r2SCAN+SOC run on cubic trisodium antimonide (Fm-3m) (remark: The undoped crystal's own electrons and holes change the coefficient by 10 μV/K or more up to 10¹⁸ per cm³ at 900 K, and the second set's often at heavier doping and lower temperature too. Those values hang on the gap, and on giving electrons and holes the same relaxation time. r2SCAN usually makes a gap too narrow. HSE06 gives these bands a gap of 0.96 eV) finished: thermoelectric power of the undoped crystal at 600 K with density-of-states scattering = -850 μV/K, thermoelectric power of the undoped crystal at 900 K with density-of-states scattering = -594 μV/K
HSE06+SOC run on AgInS4Te (Imma) finished: thermoelectric power of the undoped crystal at 600 K with density-of-states scattering = -949 μV/K, thermoelectric power of the undoped crystal at 900 K with density-of-states scattering = -630 μV/K
r2SCAN+SOC run on B2Ir2Sr (Fddd) (remark: The undoped crystal's own electrons and holes change the coefficient by 10 μV/K or more up to 10²¹ per cm³ at 300 K, up to 10²¹ at 600 K and up to 10²¹ at 900 K, and the second set's often at heavier doping and lower temperature too. Those values hang on the overlap, and on giving electrons and holes the same relaxation time. r2SCAN can close a real gap. HSE06 gives these bands no gap) finished: thermoelectric power of the undoped crystal at 300 K with density-of-states scattering = 5 μV/K, thermoelectric power of the undoped crystal at 600 K with density-of-states scattering = 9 μV/K, thermoelectric power of the undoped crystal at 900 K with density-of-states scattering = 11 μV/K
r2SCAN+SOC run on CaSbSr (I4/mmm) (remark: The undoped crystal's own electrons and holes change the coefficient by 10 μV/K or more up to 10¹⁸ per cm³ at 300 K, up to 10²⁰ at 600 K and up to 10²¹ at 900 K, and the second set's often at heavier doping and lower temperature too. Those values, of which some even have their sign reversed, hang on the gap, and on giving electrons and holes the same relaxation time. r2SCAN usually makes a gap too narrow. HSE06 gives these bands a gap of 0.59 eV) finished: thermoelectric power of the undoped crystal at 300 K with density-of-states scattering = -533 μV/K, thermoelectric power of the undoped crystal at 600 K with density-of-states scattering = -301 μV/K, thermoelectric power of the undoped crystal at 900 K with density-of-states scattering = -228 μV/K
r2SCAN+SOC run on Ge2Li7 (Cmmm) (remark: The undoped crystal's own electrons and holes change the coefficient by 10 μV/K or more up to 10²¹ per cm³ at 300 K, up to 10²¹ at 600 K and up to 10²¹ at 900 K, and the second set's often at heavier doping and lower temperature too. Those values, of which some even have their sign reversed, hang on the overlap, and on giving electrons and holes the same relaxation time. r2SCAN can close a real gap. HSE06 gives these bands no gap) finished: thermoelectric power of the undoped crystal at 300 K with density-of-states scattering = 3 μV/K, thermoelectric power of the undoped crystal at 600 K with density-of-states scattering = 2 μV/K, thermoelectric power of the undoped crystal at 900 K with density-of-states scattering = -1 μV/K
r2SCAN+SOC run on BaLa2TiN4 (Cmcm) (remark: The undoped crystal's own electrons and holes change the coefficient by 10 μV/K or more up to 10¹⁸ per cm³ at 900 K, and the second set's often at heavier doping and lower temperature too. Those values hang on the gap, and on giving electrons and holes the same relaxation time. r2SCAN usually makes a gap too narrow. HSE06 gives these bands a gap of 1.95 eV) finished: thermoelectric power of the undoped crystal at 900 K with density-of-states scattering = -743 μV/K
r2SCAN+SOC run on orthorhombic Pt3Si (remark: The undoped crystal's own electrons and holes change the coefficient by 10 μV/K or more up to 10²¹ per cm³ at 300 K, up to 10²¹ at 600 K and up to 10²¹ at 900 K, and the second set's often at heavier doping and lower temperature too. Those values hang on the overlap, and on giving electrons and holes the same relaxation time) finished: thermoelectric power of the undoped crystal at 300 K with density-of-states scattering = 6 μV/K, thermoelectric power of the undoped crystal at 600 K with density-of-states scattering = 2 μV/K, thermoelectric power of the undoped crystal at 900 K with density-of-states scattering = -2 μV/K
HSE06+SOC run on GeNbRh (Pnma) finished: thermoelectric power of the undoped crystal at 300 K with density-of-states scattering = -5 μV/K, thermoelectric power of the undoped crystal at 600 K with density-of-states scattering = -18 μV/K, thermoelectric power of the undoped crystal at 900 K with density-of-states scattering = -19 μV/K
r2SCAN+SOC run on C3Sr2 (Fdd2) (remark: The undoped crystal's own electrons and holes change the coefficient by 10 μV/K or more up to 10¹⁸ per cm³ at 900 K, and the second set's often at heavier doping and lower temperature too. Those values hang on the gap, and on giving electrons and holes the same relaxation time. r2SCAN usually makes a gap too narrow. HSE06 gives these bands a gap of 1.70 eV) finished: thermoelectric power of the undoped crystal at 900 K with density-of-states scattering = 6 μV/K
HSE06+SOC run on Ag2BeSnSe4 (I-42m) finished: thermoelectric power of the undoped crystal at 600 K with density-of-states scattering = -541 μV/K, thermoelectric power of the undoped crystal at 900 K with density-of-states scattering = -359 μV/K
r2SCAN+SOC run on BaPd2Se4 (P21/m) (remark: The undoped crystal's own electrons and holes change the coefficient by 10 μV/K or more up to 10¹⁸ per cm³ at 600 K and up to 10¹⁹ at 900 K, and the second set's often at heavier doping and lower temperature too. Those values, of which some even have their sign reversed, hang on the gap, and on giving electrons and holes the same relaxation time. r2SCAN usually makes a gap too narrow. HSE06 gives these bands a gap of 1.09 eV) finished: thermoelectric power of the undoped crystal at 600 K with density-of-states scattering = -556 μV/K, thermoelectric power of the undoped crystal at 900 K with density-of-states scattering = -400 μV/K
HSE06 run on Ge2MgTb2 (P4/mbm) finished: thermoelectric power of the undoped crystal at 300 K with density-of-states scattering = 6 μV/K, thermoelectric power of the undoped crystal at 600 K with density-of-states scattering = 7 μV/K, thermoelectric power of the undoped crystal at 900 K with density-of-states scattering = 6 μV/K